DFT results

At the PBEsol ΔSCF on r²SCAN+rVV10 geometries level, a surface Ti atom (bonded to 5 O, and to I of the adsorbate; 0.8 Å below the adsorbate-free surface's top heavy atom; one of 3 alike) beside intact adsorbed HfI4 on bare anatase-phase TiO2 (101) substrate (0.86 nm⁻² coverage) (remark: its lab check passed, but had no case like this; less sure, as electrons probably drifted into a level that the hole pulls down; less sure for a transition metal in a compound) shows a Ti 2p3/2 chemical shift referenced to the substrate's own Ti 2p3/2 line of -0.35 eV.